{"compound": "Sb on Si's site with added H near the interface of nitrided SiO2 on the polar faces of 4H-SiC", "system": "3.1 Å inside 4H-SiC at interface 1 with nitrided SiO2 (Si face, (0001))", "method": "hybrid DFT (HSE06)", "remark": "one site in one model; shallow levels aren't counted; its depth differs with its charge", "stable charge state q at EF = EV (4H-SiC) [e]": 2, "stable charge state at the CBM of 4H-SiC [e]": 0.00}